Computed values

PBEsol predicts that Sn$_{4}$S$_{5}$ (I4/m) has an a-axis length of 8.795 Å, a unit cell dimension c of 5.542 Å, a density of 4.920 g/cm3, a mean NN distance of 2.687 Å and a shortest interatomic contact of 2.684 Å.
r2SCAN gives a neutral Cu-on-In antisite in Y3Cu2In3 (P31m) (24-atom cell) a density of electronic states g(E) within roughly 0.4 eV on either side of the Fermi level of 0.613 states/eV per atom.
r2SCAN+rVV10 predicts that the (110) facet of Hf$_{2}$TaIr (P4/mmm) (4.6 Å slab) has a workfunction of 4.18 eV.
HISS+SOC gives the (010) facet of TaRuSi (P2$_{1}$/m) (7.4 Å slab) (remark: doubtful: it includes the strain energy of another functional's geometry) a surface energy of 3.11 J m-2.
PBEsol predicts that MgZn$_{2}$S$_{2}$Se (Imm2) has a lowest optical phonon frequency at Γ (imaginary shown as negative) of 70.32 cm⁻¹.
r2SCAN+rVV10 gives a nanosheet of WMoS$_{3}$Se (Pm) (layer number N = 1) a m$_{h}$* (harmonic average over directions) of 0.505 m₀.
PBEsol predicts that neutral gold on the uranium site in UAuCu$_{4}$ (F$\bar{4}$3m) (24-atom simulation cell) (remark: not the ground state; doubtful) has a density of electronic states g(E) within roughly 0.4 eV on either side of the Fermi level of 1.226 states/eV per atom, a total spin magnetic moment of the cell of 5.585 μB and a largest atomic spin magnetic moment of 1.614 μB.
HSEsol predicts that the (100) facet of Pt$_{7}$SnSb$_{2}$ (I4/mmm) (7.9 Å slab) has a workfunction of 4.74 eV.
PBEsol+DMFT gives Ag$_{4}$MnCoAl$_{2}$S$_{8}$ (C2) a max. long-lived d moment (PM state) of 4.321 μB and a maximum instantaneous local moment of a d shell of 4.391 μB.
r2SCAN predicts that a neutral O vacancy (next to 2 Mg and 4 Ni) in Mg5CuNi2O8 (P4/mmm) (32-atom cell, from the pure elements) has an energy of formation of 4.42 eV.
PBEsol gives La3RhO7 (Cmcm) a net magnetization of 0.18 μ_B/atom.
HISS gives the (110) facet of Y$_{2}$ScAg (P4/mmm) (7.4 Å slab) a calculated E$_{gap}$ of 0.00 eV.